{"compound": "BiF₅Mn", "space_group": "C2/c", "method": "r2SCAN+U", "largest sphere-integrated spin magnetisation [μ_B]": 4.27, "average spin splitting within 1 eV below the valence band maximum [eV]": 0.009, "average spin splitting within 1 eV above the conduction band minimum [eV]": 0.043, "min E(other magnetic orders) − min E(altermagnetic orders) [meV per magnetic atom]": -0.1}
{"compound": "FeSc₃", "space_group": "Immm", "method": "DFT-r2SCAN", "largest sphere-integrated spin magnetisation [μ_B]": 2.03}
{"compound": "Co₂O₇V₂", "space_group": "P2₁/c", "method": "r2SCAN+U", "largest sphere-integrated spin magnetisation [μ_B]": 2.59, "min E(other magnetic orders) − min E(altermagnetic orders) [meV per magnetic atom]": -2.0}
{"compound": "Al₅Fe₂V", "space_group": "I4/mmm", "method": "DFT-r2SCAN", "largest sphere-integrated spin magnetisation [μ_B]": 2.40}
{"compound": "LiNiO₁₂P₄", "space_group": "Cc", "method": "r2SCAN+U", "largest sphere-integrated spin magnetisation [μ_B]": 1.09, "min E(other magnetic orders) − min E(altermagnetic orders) [meV per magnetic atom]": -0.2}
{"compound": "SrY5", "space_group": "Cm", "method": "DFT-r2SCAN", "largest sphere-integrated spin magnetisation [μ_B]": 0.35}
{"compound": "CaSc₄", "space_group": "I4/mmm", "method": "DFT-r2SCAN", "largest sphere-integrated spin magnetisation [μ_B]": 0.62}
{"compound": "CaMnN₄Ti₂", "space_group": "Cmcm", "method": "DFT-r2SCAN", "largest sphere-integrated spin magnetisation [μ_B]": 2.37}
{"compound": "Mn₂PdRh₉", "space_group": "P4/mmm", "method": "DFT-r2SCAN", "largest sphere-integrated spin magnetisation [μ_B]": 3.68}
{"compound": "Cl₆CrIn₄", "space_group": "P4/mnc", "method": "r2SCAN+U+rVV10", "largest sphere-integrated spin magnetisation [μ_B]": 3.44, "average spin splitting within 1 eV below the valence band maximum [eV]": 0.014, "average spin splitting within 1 eV above the conduction band minimum [eV]": 0.001, "min E(other magnetic orders) − min E(altermagnetic orders) [meV per magnetic atom]": -0.1}
{"compound": "FeSiTi", "space_group": "P6̄2m", "method": "DFT-r2SCAN", "largest sphere-integrated spin magnetisation [μ_B]": 2.00}
{"compound": "FeGa₂La₈", "space_group": "C2/m", "method": "DFT-r2SCAN", "largest sphere-integrated spin magnetisation [μ_B]": 2.56}
{"compound": "AgCd5Cl12", "space_group": "C2/m", "method": "r2SCAN+rVV10", "largest sphere-integrated spin magnetisation [μ_B]": 0.39}
{"compound": "AuF₆Si", "space_group": "P1̄", "method": "DFT-r2SCAN", "largest sphere-integrated spin magnetisation [μ_B]": 0.62}
{"compound": "MgMnRu₂", "space_group": "P4/mmm", "method": "DFT-r2SCAN", "largest sphere-integrated spin magnetisation [μ_B]": 3.15}
{"compound": "MnPd₆Sb", "space_group": "P4/mmm", "method": "DFT-r2SCAN", "largest sphere-integrated spin magnetisation [μ_B]": 4.27}
{"compound": "CaSc5", "space_group": "Cm", "method": "DFT-r2SCAN", "largest sphere-integrated spin magnetisation [μ_B]": 0.45}
{"compound": "Ba₂F₂Mn₂OSe₂", "space_group": "I4/mmm", "method": "DFT-r2SCAN", "largest sphere-integrated spin magnetisation [μ_B]": 4.02, "min E(other magnetic orders) − min E(altermagnetic orders) [meV per magnetic atom]": -0.3}
{"compound": "Cs3PbMn2Cl9", "space_group": "P-3m1", "method": "r2SCAN+U+rVV10", "largest sphere-integrated spin magnetisation [μ_B]": 4.46}
{"compound": "NiO₂Se", "space_group": "Pm", "method": "r2SCAN+U", "largest sphere-integrated spin magnetisation [μ_B]": 1.65}
{"compound": "Sr3Co2IrO9", "space_group": "C2", "method": "r2SCAN+U", "largest sphere-integrated spin magnetisation [μ_B]": 2.82}
{"compound": "In₄LaMn", "space_group": "Pmma", "method": "DFT-r2SCAN", "largest sphere-integrated spin magnetisation [μ_B]": 3.59}
{"compound": "Hf2CoGa", "space_group": "P21/m", "method": "DFT-r2SCAN", "largest sphere-integrated spin magnetisation [μ_B]": 0.92}
{"compound": "Ca₂HfMnO₆", "space_group": "P2₁/c", "method": "r2SCAN+U", "largest sphere-integrated spin magnetisation [μ_B]": 2.60, "average spin splitting within 1 eV below the valence band maximum [eV]": 0.023, "average spin splitting within 1 eV above the conduction band minimum [eV]": 0.013, "min E(other magnetic orders) − min E(altermagnetic orders) [meV per magnetic atom]": 0.0}